Co5Ni (space group P-62m) was studied in DFT-r2SCAN, where its G equals 88 GPa and its Young's modulus (Y) equals 235 GPa.
Within r2SCAN+rVV10, tetragonal Rb2SnTe5 (space group I4/mcm) is found to have a G of 12 GPa and a Young's modulus (Y) of 30 GPa.
Within r2SCAN+U, V3O6(AsO4) (space group P-4) is found to have a G of 34 GPa and a Young's modulus (Y) of 79 GPa.
orthorhombic BaZn2As2 was studied in r2SCAN+rVV10, where its G equals 36 GPa and its Young's modulus (Y) equals 91 GPa.
Within DFT-r2SCAN, BaSbF5 (space group Pbcm) is found to have a G of 18 GPa and a Young's modulus (Y) of 45 GPa.
Experiment gives ZnSnAs2 (I-42d) a Young's modulus of 97.7 GPa. Within DFT-r2SCAN, chalcopyrite ZnSnAs2 is found to have a G of 36 GPa and a Young's modulus (Y) of 89.8 GPa.
Measurements on Ru (P63/mmc) find a shear modulus of 175 GPa (298 K) and a Young's modulus of 431.49 GPa (hcp). Ru was studied in DFT-r2SCAN, where its G equals 209 GPa and its Young's modulus (Y) equals 520 GPa.
rhombohedral TlLaSe2 (space group R-3m) was studied in r2SCAN+rVV10, where its G equals 21 GPa and its Young's modulus (Y) equals 55 GPa.
monoclinic Mg2Si2AsP3 (space group C2) was studied in DFT-r2SCAN, where its G equals 36 GPa and its Young's modulus (Y) equals 94 GPa.
Within r2SCAN+rVV10, BaInAlTe4 (space group P4/nbm) is found to have a G of 14 GPa and a Young's modulus (Y) of 35 GPa.
orthorhombic La3Mn4Sn4 (space group Immm) was studied in DFT-r2SCAN, where its G equals 45 GPa and its Young's modulus (Y) equals 109 GPa.
Within DFT-r2SCAN, monoclinic Fe3Ni8 (space group C2/m) is found to have a G of 96 GPa and a Young's modulus (Y) of 249 GPa.